{"compound": "amorphous 2:2:1 indium-gallium-zinc oxide", "system": "interstitial H (charge 0; as H on metal; nearest metals Zn at 1.7 Å, Ga at 1.9 Å, In at 2.9 Å, Ga at 3.1 Å and In at 3.1 Å)", "method": "DFT (r2SCAN)", "remark": "not checked against measurements; a learned potential made the glass; the structure isn't a minimum in HSE06; this form is never the stable one in HSE06", "rms EPR linewidth ΔB_rms (whole pattern, In, Ga and H hyperfine structure) [mT]": 13.2, "square root of the second central moment of the full EPR spectrum due to In, Ga and H hyperfine interactions without the nucleus contributing most [mT]": 6.7, "fractional spin participation ratio in a supercell of approximately 170 atoms": 0.052}
{"compound": "amorphous oxide of In and Zn in the atomic ratio 1:5", "system": "interstitial H (charge 0; as H on metal; nearest metals Zn at 1.7 Å, Zn at 1.8 Å, Zn at 2.1 Å, Zn at 3.0 Å and Zn at 3.1 Å)", "method": "LAK on r2SCAN geometries", "remark": "not checked against measurements; a learned potential made the glass; the structure isn't a minimum in HSE06; this form is never the stable one in HSE06", "rms EPR linewidth ΔB_rms (whole pattern, In, Ga and H hyperfine structure) [mT]": 7.9, "square root of the second central moment of the full EPR spectrum due to In, Ga and H hyperfine interactions without the nucleus contributing most [mT]": 2.2, "fractional spin participation ratio in a supercell of approximately 150 atoms": 0.086}
{"compound": "amorphous In-Ga-Zn oxide (In:Ga:Zn = 1:3:2)", "system": "O vacancy holding one H (charge 0; as H on metal; the missing O was bonded to 2 Ga and 1 Zn; nearest metals Zn at 1.4 Å, Ga at 1.9 Å, Ga at 2.3 Å, Zn at 3.1 Å and Zn at 3.7 Å)", "method": "LAK on r2SCAN geometries", "remark": "not checked against measurements; a learned potential made the glass; this form is never the stable one in HSE06", "rms EPR linewidth ΔB_rms (whole pattern, In, Ga and H hyperfine structure) [mT]": 55.9, "square root of the second central moment of the full EPR spectrum due to In, Ga and H hyperfine interactions without the nucleus contributing most [mT]": 3.9, "fractional spin participation ratio in a supercell of approximately 170 atoms": 0.045}
{"compound": "amorphous oxide of Ga and Zn in the atomic ratio 1:1", "system": "interstitial H (charge 0; as H on metal; nearest metals Zn at 1.8 Å, Zn at 1.9 Å, Zn at 2.2 Å, Zn at 2.6 Å and Zn at 2.8 Å)", "method": "DFT (r2SCAN)", "remark": "not checked against measurements; a learned potential made the glass; the structure isn't a minimum in HSE06; this form is never the stable one in HSE06", "rms EPR linewidth ΔB_rms (whole pattern, In, Ga and H hyperfine structure) [mT]": 12.9, "square root of the second central moment of the full EPR spectrum due to In, Ga and H hyperfine interactions without the nucleus contributing most [mT]": 0.9, "fractional spin participation ratio in a supercell of approximately 160 atoms": 0.056}